film of Fm3̄m Pt(110) on P6₃/mmc MnSb(101̄1), coincidence cell 3 / r2SCAN+rVV10 / work of separation (WoS) 3.93 J/m² / shortest distance across the interface 2.55 Å / ΔΦ (Pt relative to MnSb) 1.90 eV